Calculated properties

r2SCAN+rVV10 gives Mo(CO)6 adsorbed on a full inhibitor layer of CF3COOH (bound by CF3COOH → C2OF3* + O* + ½ H2; 3.4 per nm²) on W(110) (clean surface) (A = 1.48 nm² per cell) a shortest C–W distance between the molecule and the surface (C in the molecule, W in the surface) of 2.13 Å, a shortest O–W distance between the molecule and the surface (O in the molecule, W in the surface) of 2.06 Å, a height of the precursor's Mo relative to the undisturbed layer's topmost non-H atom of -0.7 Å and a net Bader charge on the adsorbed molecule of -1.10 e.